Crystal  System  Method  Remark  Result
symmetrical tilt grain boundary (10-14)[1-210] in hcp hafnium  -  RPBE  the same calculation in r2SCAN missed its lab check; may depend on the cell's size  GB energy 0.775 J/m²
Se vacancy near the interface of amorphous HfO2 on monolayer WSe2  z = 1.6 Å into the ML WSe2 from interface 1, site with 3 W nearest neighbours  TASK  one site in one model; shallow levels aren't counted  equilibrium charge state at E_F = E_VBM of monolayer WSe2 0.00 e; most stable charge state for E_F at the CBM of single-layer WSe2 -1 e